DFT results

| Formula | System | Theory | Remark | Quadrupole coupling C_Q of ¹⁷O [MHz] |
|---|---|---|---|---|
| amorphous InGaZnO4 of low density (5.24 g/cm³) | O atom (bonded to 1 In, 1 Ga and 1 Zn at 1.84 to 2.13 Å), defect-free, quenched sample 4 | LAK on r2SCAN geometries | such values missed their lab check; a learned potential made the glass | 3.85 |